Computed values

r2SCAN on HSE06 geometries run on hafnon (hafnium silicate), Si-H pair (Si_Hf–Hᵢ), charge 0, spin 1/2, about C1 symmetry, nucleus: O with 1 Si at 1.61 Å and 1 Hf at 2.15 Å, 2.54 Å from the atom with the most spin (remark: this charge is never the stable one; in a test radical the isotropic part was over 25% off the all-electron value) finished: Fermi contact hyperfine coupling a_iso of ¹⁷O = -83.2 MHz, uniaxial hyperfine constant b of the oxygen-17 nucleus (A∥ = a + 2b) = -7.90 MHz
r2SCAN+rVV10 run on AlN(10-10), with one OH on each top Al and one H on each top N, reaction O-H* + ZnEt2 → O-ZnEt* + C2H6 (first ligand exchange), 0.93 nm² cell finished: calculated gap between the highest occupied and lowest unoccupied levels of the unreacted thin slab (surface states included) = 5.09 eV, calculated thin-slab band gap with surface states for the activated complex = 3.56 eV, calculated thin-slab band gap including surface states after the reaction and removal of any gaseous product = 4.19 eV